crystal  space group  case  method  result  observed
SnGeS4  P2/m  2D sheet, thickness of 2 layers  r2SCAN+D3(BJ)  electron affinity χ 5.65 eV  -
GaIn3Se4  Cm  2D sheet, 1 layer thick  PBE+D3(BJ)  mean nearest-neighbour distance 2.588 angstrom; distance between the outermost atomic planes 5.372 angstrom; a 3.957 angstrom; unit cell dimension b 6.867 angstrom  -
CuInO2  P63/mmc  -  LDA  a 3.262 angstrom; lattice parameter c 11.40 angstrom  -
germanium-III (001) surface  -  H-terminated 7.0 Å slab  r2SCAN  electron affinity χ 3.57 eV  -
Pt2GeSi  Pmc21  In_Ge center, 1 in every 8 substituted  LDA  density of states within about 0.4 eV of the Fermi energy 0.242 states/eV per atom  -
MgPbSn2O6  R3  Cl substituting for O (3-fold site), 1 in 18  PBE  a 5.679 angstrom; lattice parameter c 15.32 angstrom; average bond length at the dopant site (3 nearest neighbors) 2.689 angstrom; relative change in volume per atom 5.647 %  -
AlGaCu2O4  P-3m1  -  PBEsol  a 2.912 angstrom; lattice parameter c 11.37 angstrom; calculated density 5.726 g/cm³; mean nearest-neighbour distance 1.875 angstrom; shortest interatomic distance 1.848 angstrom  -
GeO2 (germanium(IV) oxide)  -  (001) thin film, with a thickness of about 7 Å  WC  electron affinity χ 6.44 eV  -
CoAuIn4  R-3m  (11-20) surface, 4.5 Å film  r2SCAN  work function φ 4.12 eV  -
R-diniobium pentoxide (100) surface  -  t_film = 12.9 Å  RPBE  electron affinity χ 4.24 eV  Nb2O5 (phase not stated): electron affinity = 4.25 eV (from conduction band minimum versus vacuum)
TaGa2Al  -  (100) film, about 8 Å thick, with In for the outermost Al  PBE  density of states within about 0.2 eV of the Fermi energy 0.536 states/eV per atom  -
rock-salt PbSe  Fm-3m  (110) surface, 4.4 Å film  HSE06  electron affinity χ 3.05 eV  PbSe (Fm-3m): electron affinity = 4.2 eV
LaSbTe (001) surface  P4/nmm  t_film = 9.4 Å  PBEsol  surface energy 0.38 J/m²  -
fluorite-type cobalt disilicide (111) surface  -  t_film = 9.2 Å  PBEsol  density of states within about 0.2 eV of the Fermi energy 0.729 states/eV per atom  -
In6Al  C2/m  (100) surface, 5.8 Å film  PBE  density of states within about 0.2 eV of the Fermi energy 0.527 states/eV per atom  -
AlIn2Sb2As (11-20) surface  P3m1  t_film = 4.4 Å  PBE  theoretical smallest valence-to-conduction band gap at the same k-point 1.543 eV  -